Calculated properties

[optPBE-vdW] TaNiAl (No. 74): DOS within ~0.2 eV of EF = 0.948 states/eV per atom
[MS-PBEl] Cu2HgPbS2Te2 (Fmm2): DOS within ~0.2 eV of EF = 0.369 states/eV per atom
[WC] A15 V3Pt (Pm-3n), -1.5% uniaxial strain along [110]: DOS within ~0.2 eV of EF = 1.436 states/eV per atom
[r2SCAN] orthorhombic SrCuO2, shear strain of +2.4% between the [010] and [001] directions: DOS within ~0.2 eV of EF = 0.168 states/eV per atom, strain energy = 2.012 meV per atom, shear stress σs = 1.883 GPa
[r2SCAN] V8Au (No. 139), -2% isotropic strain within the (001) plane: DOS within ~0.2 eV of EF = 0.930 states/eV per atom, strain energy = 9.866 meV per atom, direction-averaged in-plane stress σip (positive for tension) = -6.012 GPa
[r²SCAN+SOC] PbSn (No. 166), -3% strain along the [1-100] axis, no transverse cell relaxation: DOS within ~0.2 eV of EF = 0.134 states/eV per atom
[r2SCAN] BaPtS (No. 194): DOS within ~0.2 eV of EF = 0.105 states/eV per atom
[LDA] LaCuO3 (No. 167), -1.5% equibiaxial strain in (10-10), other strain components zero: DOS within ~0.2 eV of EF = 0.250 states/eV per atom, strain energy = 6.892 meV per atom, direction-averaged in-plane stress σip (positive for tension) = -6.942 GPa
[WC] ReB3 (No. 166): DOS within ~0.2 eV of EF = 0.344 states/eV per atom
[r2SCAN] Cu2Sb (No. 129): DOS within ~0.2 eV of EF = 0.274 states/eV per atom, direction-averaged ωp = 6.518 eV, in-plane Drude plasma frequency = 6.890 eV, c-axis unscreened plasma energy = 5.702 eV, direction-averaged ρλ = 11.73 10⁻¹⁶ Ω m², basal-plane ρλ = 10.77 10⁻¹⁶ Ω m²
[r2SCAN] Mo2NiGa (No. 216), in the Fe2NiGa lattice (remark: doubtful: the cells may be in different spin or electronic states, so their differences needn't come from the stated change): DOS within ~0.2 eV of EF = 0.495 states/eV per atom, mean Fermi velocity ⟨vF⟩ = 3.789 10⁵ m/s
[MVS] MgMoNi2C (No. 123), in the MgFeNi2C lattice: DOS within ~0.2 eV of EF = 0.572 states/eV per atom, near-EF spin polarization = -64.80 %, largest local spin magnetic moment μ_spin = 0.708 μB